r2SCAN meta-GGA predicts that TiNb4CN4 [R3m, No. 160] (external pressure of 7.5 GPa) has a density of states N(E) averaged over approximately E_F ± 0.2 eV of 0.413 states/eV per atom.
DFT (PBEsol) gives Pt3ZrSi3Ge [Pm, No. 6] ((001) plane strained biaxially by -2%) a density of states N(E) averaged over approximately E_F ± 0.2 eV of 0.468 states/eV per atom, an E(ε) − E(0) of 8.017 meV/atom and an avg. in-plane stress (+ = tension) of -4.140 GPa.
r2SCAN meta-GGA gives FeRuBi2O6 [R3, No. 146] (uniaxial [0001] strain of -1.5%) a density of states N(E) averaged over approximately E_F ± 0.2 eV of 0.496 states/eV per atom, a spin polarization near E_F of 59.05 % and a largest single-site spin moment (m_max) of 3.968 Bohr magnetons.
BLYP gives hcp Fe [P63/mmc, No. 194] (remark: doubtful) a density of states N(E) averaged over approximately E_F ± 0.2 eV of 1.317 states/eV per atom and an average Fermi velocity of 3.466 10⁵ m/s.
r2SCAN meta-GGA predicts that Pd2Si [Fm-3m, No. 225] has a density of states N(E) averaged over approximately E_F ± 0.2 eV of 0.562 states/eV per atom and an average Fermi velocity of 5.969 10⁵ m/s.
WC predicts that GeSiCSn [P3m1, No. 156] has a density of states N(E) averaged over approximately E_F ± 0.2 eV of 0.178 states/eV per atom.
r2SCAN meta-GGA gives Pt3NiGeSi3 [Pm] (at 4 GPa) a density of states N(E) averaged over approximately E_F ± 0.2 eV of 0.255 states/eV per atom.
DFT-LDA predicts that V2ScN2I [P-6m2, No. 187] has a density of states N(E) averaged over approximately E_F ± 0.2 eV of 0.777 states/eV per atom and a largest single-site spin moment (m_max) of 0.000 Bohr magnetons.